Simulation summary

compound & symmetry & theory & remark & formation energy per atom [eV atom⁻¹] \\
\hline
magnesium zinc oxide (Mg2ZnO3) & P63mc, no. 186 & BLYP & doubtful: it includes the strain energy of another functional's geometry & -2.45 \\
rubidium indium selenide (RbInSe) & Cmcm, no. 63 & MACE-MPA-0 (machine-learned potential) & - & -0.49 \\
GaBNP & P3m1 & GGA-PBE & - & -0.43 \\
tantalum tungsten nitride (TaW4N5) & P-6m2, no. 187 & GGA-PBEsol & - & -0.50 \\